PBEsol run on Li2CuP [Fm-3m] finished: ρ_calc = 3.769 g/cc, mean nearest-neighbour distance = 2.494 Å, lattice parameter along the a axis = 5.759 Å, mean distance d_avg of the 8 nearest atoms from the P site = 2.494 Å
PBE run on Co4GeSi3 [P21], at a pressure of 5 GPa finished: cell volume per atom = 11.0 Å^3/atom
PBEsol run on WMo2N3 [P-3m1], -1.6% biaxial strain in the (0001) plane finished: mean density of states in a window of roughly ±0.4 eV centred on EF = 0.461 states/eV per atom, strain energy = 11.77 meV atom⁻¹, ⟨σ∥⟩ (tension positive) = -11.90 GPa
PBE run on MgSnO2 [Pmm2] finished: ρ_calc = 3.733 g/cc, mean nearest-neighbour distance = 2.062 Å, lattice parameter along the a axis = 5.549 Å, lattice parameter b = 5.555 Å, length of lattice vector c = 10.10 Å
PBEsol run on Pb3Zr2TiO9 [Pm] finished: cell volume per atom = 13.9 Å^3/atom
r2SCAN run on Ga2PCl [Pmn21] (remark: doubtful: the gap is so narrow that the bands may be crossed or inverted) finished: computed lowest direct bandgap = 1.102 eV
RPBE run on Ga4PbSi [R3m] finished: mean density of states in a window of roughly ±0.2 eV centred on EF = 0.421 states/eV per atom
PBE run on Sr4AlSbO8 [C2/m] finished: computed VBM–CBM gap = 2.54 eV